First-principles data

When the reaction O-[C5H13O2Si]* + HfCp(NMe2)3 → O-Hf(C5H5)(NMe2)2* + [C5H13O2Si]NMe2 (HfCp(NMe2)3 = (cyclopentadienyl)tris(dimethylamido)hafnium) at a full inhibitor layer of trimethoxy(propyl)silane (bound by Si(nPr)(OMe)3 + H* → SiC5H13O2* + CH4O; 2.8 per nm²), less one molecule per cell, on amorphous SiO2 with 4.1 OH per nm² (1.45 nm² cell, gas at 10 Pa) is calculated with transition-state theory on r2SCAN+rVV10 (remark: not checked against measurements; an unconfirmed saddle; one patch of a glass that a learned potential made; the separated products may be too high; the slab has a lower form; with estimated vibrations), the lg(r_net / s⁻¹) per site, competing pathways excluded, T = 150 °C is -26.2, the lg(r_net / s⁻¹) per site, competing pathways excluded, T = 250 °C is -22.1 and the lg(r_net / s⁻¹) per site, competing pathways excluded, T = 350 °C is -19.4.
We ran transition-state theory on HSE06-D3(BJ)//r2SCAN+rVV10 on the reaction [C2H3O2]* + Hf(NEtMe)4 → NEtMe* + [C2H3O2]Hf(NEtMe)3 (Hf(NEtMe)4 = tetrakis(ethylmethylamido)hafnium) at a full inhibitor layer of acetic acid (bound by AcOH + NH2* → C2H3O2* + NH3; 4.3 per nm²), less one molecule per cell, on amorphous Si3N4 with 4.3 NH2 and 4.3 NH per nm² (1.16 nm² cell, gas at 10 Pa) (remark: not checked against measurements; crowded by its periodic images; from a constrained structure, not a true saddle; its edge-sharing tetrahedra may be unusually reactive; one patch of a glass that a learned potential made; the slab has a lower form; with estimated vibrations) and found that its lg(r_net / s⁻¹) per site, competing pathways excluded, T = 150 °C is -19.3, its lg(r_net / s⁻¹) per site, competing pathways excluded, T = 250 °C is -16.7 and its lg(r_net / s⁻¹) per site, competing pathways excluded, T = 350 °C is -14.8.
When the reaction RuCp2 → C10H9Ru* + H* (by C-H scission; RuCp2 = bis(cyclopentadienyl)ruthenium) at a full inhibitor layer of bis(dimethylamino)dimethylsilane (bound by SiMe2(NMe2)2 → SiC6H17N2* + ½ H2; 1.9 per nm²), less one molecule per cell, on clean Ru(0001) surface (10 Pa gas pressure, 1.57 nm² cell) is calculated with transition-state theory on r2SCAN+rVV10 (remark: not checked against measurements; assumes that the H is carried off; from a constrained structure, not a true saddle; the top may be a constrained point on the way into the layer; with estimated vibrations), the lg(r_net / s⁻¹) per site, competing pathways excluded, T = 150 °C is 4.2, the lg(r_net / s⁻¹) per site, competing pathways excluded, T = 250 °C is 4.2 and the lg(r_net / s⁻¹) per site, competing pathways excluded, T = 350 °C is 4.1.